Calculated properties

compound  symmetry  case  theory  result
MgHgS2  R3m  -  DFT (r2SCAN)  a 4.107 Å; lattice parameter c 19.95 Å; volumetric mass density 4.939 g/cm3; mean nearest-neighbour distance 2.479 Å; shortest center-to-vertex distance in the Hg coordination polyhedron 2.554 Å; longest Hg–neighbour distance in the first coordination sphere 2.563 Å
Al<sub>3</sub>ScO<sub>6</sub>  P-3m1, trigonal  at 8 GPa  DFT-PBE  a 3.101 Å; lattice parameter c 11.54 Å; volumetric mass density 3.832 g/cm3; mean nearest-neighbour distance 1.884 Å; shortest center-to-vertex distance in the Al coordination polyhedron 1.791 Å; longest Al–neighbour distance in the first coordination sphere 2.008 Å
ordered W<sub>0.5</sub>Mo<sub>0.5</sub>N  P3m1, trigonal  -2.4% biaxial strain parallel to (0001)  DFT-PBE  a 2.789 Å; lattice parameter c 11.67 Å; volumetric mass density 13.00 g/cm3; mean nearest-neighbour distance 2.147 Å; shortest center-to-vertex distance in the N coordination polyhedron 2.121 Å; longest N–neighbour distance in the first coordination sphere 2.237 Å
Pb2TiRuO6  I4/m  +0.8% uniaxial strain along [001]  DFT (r2SCAN)  a 5.547 Å; lattice parameter c 7.977 Å; volumetric mass density 8.920 g/cm3; mean nearest-neighbour distance 2.109 Å; shortest center-to-vertex distance in the O coordination polyhedron 1.962 Å; longest O–neighbour distance in the first coordination sphere 2.000 Å
V<sub>2</sub>TiTaO<sub>8</sub>  Cm, monoclinic  -2% biaxial strain parallel to (001)  DFT-PBEsol  a 12.08 Å; lattice parameter b 3.713 Å; lattice parameter c 6.554 Å; volumetric mass density 5.424 g/cm3; mean nearest-neighbour distance 1.851 Å; shortest center-to-vertex distance in the O coordination polyhedron 1.721 Å
ZrGeSi<sub>2</sub>O<sub>8</sub>  P2/m, monoclinic  -1% biaxial strain parallel to (100)  DFT-PBE  a 4.513 Å; lattice parameter b 2.861 Å; lattice parameter c 8.911 Å; volumetric mass density 5.023 g/cm3; mean nearest-neighbour distance 1.842 Å; shortest center-to-vertex distance in the Si coordination polyhedron 1.798 Å
SnTi<sub>2</sub>Ba<sub>3</sub>O<sub>9</sub>  Cmmm, orthorhombic  -1% biaxial strain parallel to (001)  DFT-PBE  a 5.712 Å; lattice parameter b 17.14 Å; lattice parameter c 4.126 Å; volumetric mass density 6.335 g/cm3; mean nearest-neighbour distance 2.164 Å; shortest center-to-vertex distance in the O coordination polyhedron 1.967 Å
HfVSiO6  P3m1  at 10 GPa  DFT (LDA)  a 3.388 Å; lattice parameter c 7.795 Å; volumetric mass density 7.574 g/cm3; mean nearest-neighbour distance 1.908 Å; avg. NN distance at the Si site (8 neighbors) 1.954 Å